First-principles data

Q: What does DFT-r2SCAN give for Y2WCoSi2C (space group #8)?
A: The plasma frequency is 2.50 eV, the rms Fermi velocity is 2.58 ×10⁵ m/s, the resistivity times mean free path is 21.7 ×10⁻¹⁶ Ω m², the lowest plasma frequency is 2.28 eV, the highest plasma frequency is 2.69 eV and the resistivity times mean free path along best axis is 19.6 ×10⁻¹⁶ Ω m².

Q: What does DFT-r2SCAN give for Zr4InGaN2 (space group #187)?
A: The plasma frequency is 3.38 eV, the rms Fermi velocity is 5.17 ×10⁵ m/s, the resistivity times mean free path is 23.5 ×10⁻¹⁶ Ω m², the lowest plasma frequency is 1.63 eV, the highest plasma frequency is 3.97 eV and the resistivity times mean free path along best axis is 17.4 ×10⁻¹⁶ Ω m².

Q: What does DFT-r2SCAN give for Yb3Pd4 (space group #148)?
A: The plasma frequency is 2.62 eV, the rms Fermi velocity is 1.36 ×10⁵ m/s, the resistivity times mean free path is 22.7 ×10⁻¹⁶ Ω m², the lowest plasma frequency is 2.47 eV, the highest plasma frequency is 2.69 eV and the resistivity times mean free path along best axis is 22.2 ×10⁻¹⁶ Ω m².

Task: estimate the DFT-r2SCAN result for Ag7Ga5 (space group #12).
Answer: plasma frequency 6.06 eV, rms Fermi velocity 9.16 ×10⁵ m/s, resistivity times mean free path 13.0 ×10⁻¹⁶ Ω m², lowest plasma frequency 5.78 eV, highest plasma frequency 6.26 eV and resistivity times mean free path along best axis 12.0 ×10⁻¹⁶ Ω m²

Q: What does DFT-r2SCAN give for Ru4Ir3 (space group #176)?
A: The plasma frequency is 6.29 eV, the rms Fermi velocity is 5.27 ×10⁵ m/s, the resistivity times mean free path is 7.08 ×10⁻¹⁶ Ω m², the lowest plasma frequency is 5.66 eV, the highest plasma frequency is 7.40 eV and the resistivity times mean free path along best axis is 4.96 ×10⁻¹⁶ Ω m².

Q: What does DFT-r2SCAN give for Ag9Al2Sn (space group #123)?
A: The plasma frequency is 7.21 eV, the rms Fermi velocity is 10.9 ×10⁵ m/s, the resistivity times mean free path is 10.8 ×10⁻¹⁶ Ω m², the lowest plasma frequency is 6.79 eV, the highest plasma frequency is 7.42 eV and the resistivity times mean free path along best axis is 10.2 ×10⁻¹⁶ Ω m².

Q: What does DFT-r2SCAN give for CuAu5Si (space group #123)?
A: The plasma frequency is 7.37 eV, the rms Fermi velocity is 10.5 ×10⁵ m/s, the resistivity times mean free path is 9.99 ×10⁻¹⁶ Ω m², the lowest plasma frequency is 7.16 eV, the highest plasma frequency is 7.47 eV and the resistivity times mean free path along best axis is 9.55 ×10⁻¹⁶ Ω m².

Task: estimate the DFT-r2SCAN result for Mg6Pt2Sn (space group #71).
Answer: plasma frequency 3.57 eV, rms Fermi velocity 5.17 ×10⁵ m/s, resistivity times mean free path 21.6 ×10⁻¹⁶ Ω m², lowest plasma frequency 3.43 eV, highest plasma frequency 3.66 eV and resistivity times mean free path along best axis 20.9 ×10⁻¹⁶ Ω m²